First-principles data

Crystal & Space group & Case & Method & Remark & Result \\
\hline
monoclinic RbBSe3 & P2_1/c, No. 14 & (010) slab, 6.1 Å thick film & PBE & doubtful: it includes the strain energy of another functional's geometry & specific surface energy 0.08 J/m² \\
InGaNSb & Cm & sheet, 2 layers & LDA & - & density of electronic states g(E) within roughly 0.2 eV on either side of the Fermi level 0.258 states/eV per atom \\
orthorhombic Al2Ga2PN3 & Fmm2, No. 42 & (110) slab, 9.5 Å thick film & HSE06@PBE & - & calculated smallest direct gap 1.793 eV \\
zinc blende SiGe & F-43m, No. 216 & - & GFN1-xTB (tight binding) & - & highest phonon frequency at q = 0 for the cell used in the calculation 331.8 cm⁻¹; mixing energy relative to Ge and Si in the Fd-3m structure -50.40 meV atom⁻¹ \\
hexagonal AgSrAs & P6_3/mmc, No. 194 & neutral Ag vacancy (V_{Ag}), 24-atom supercell, referenced to the pure elements & r2SCAN & - & ΔEf 0.41 eV \\
orthorhombic BiAgSCl2 & Cmcm, No. 63 & (100) slab, 6.0 Å thick film & PBE0@PBE & - & calculated smallest direct gap 3.690 eV \\
hexagonal NbVC2 & P-6m2, No. 187 & (11-20) slab, 4.4 Å thick film & PBEsol & - & specific surface energy 2.72 J/m² \\
monoclinic Ta2HfMgO8 & C2, No. 5 & neutral antisite Mg on the Ta sublattice (Mg_{Ta}) (site 1 of 2), 24-atom supercell, referenced to the pure elements & PET-OMat-S+D3(BJ) (machine-learned potential) & - & ΔEf 7.97 eV \\